{"compound": "(100)-oriented Si₀.₅Ge₀.₅ with a 2×1 surface whose dimer atoms each carry one H", "system": "etch step H2O2(g) → H2O (near the surface, with no covalent bond to it) + O (on the site's neighbour Si and a further Ge), with the surface's Si-Ge parted (the first reaction of H2O2 near the Si-Si back bond of (*Ge)(*GeH)(*Si)SiH), near the site: one Si that starts bonded to Si at 2.36, Si at 2.36, Si at 2.39 and Ge at 2.41 Å, 1.22 nm² cell", "method": "r²SCAN+rVV10", "remark": "one random arrangement of the alloy", "TS bond distance of the O–O bond cleaved in the reaction [Å]": 1.71, "lower bound on the imaginary frequency of the transition state [cm-1]": 362}